When a Zn atom (bonded to 5 O; 2.76 Å from the defect) at interstitial H (charge -1; as a hydroxyl; nearest metals Zn at 2.6 Å, Ga at 2.7 Å, In at 2.7 Å, Zn at 2.8 Å and Ga at 2.8 Å) in amorphous InGaZnO4 is calculated with r2SCAN (remark: not checked against measurements; a learned potential made the glass; metals trap two of the electrons, and in HSE06 such forms are almost never as stable as charge +1; without the cell's charged background, about 0.2 eV higher per unit of positive charge; with the core hole its sign may differ), the initial-state contribution to the Zn 1s binding energy shift from the average over Zn atoms in the defect-free film is 0.22 eV and the defect-induced initial-state shift in the Zn 1s binding energy of the same atom is 0.20 eV.
When the transition state for conversion of WO2Cl2 and HI into WO2ClI and HCl by homogeneous vapor-phase protonolysis (on the singlet surface) is calculated with ωB97X-D3(BJ), the length of the W-Cl bond being cleaved is 2.49 Å, the order of the breaking tungsten-chlorine bond from Mayer analysis is 0.63, the length of the H-I bond being cleaved is 1.77 Å, the order of the breaking hydrogen-iodine bond from Mayer analysis is 0.63, the forming W–I bond length is 2.83 Å and the Mayer bond order between the bond-forming W and I atoms is 0.57.